* Cs2CaCdBr6 in P-3m1: r²SCAN+rVV10 nearest neighbours (Cd–Br) 2.78 Å, nearest neighbours (Ca–Br) 2.85 Å, nearest neighbours (Cs–Br) 3.84 Å